Crystal	Space group	Case	Method	Conduction band minimum below the vacuum level [eV]
O₄PtSn	I4₁md	(110) surface plane, 9.3 Å film	DFT (LDA)	6.72
Cd₃SeTe₄Zn₂	R3m	(11-20) surface plane, 8.8 Å film	DFT (PBEsol)	3.86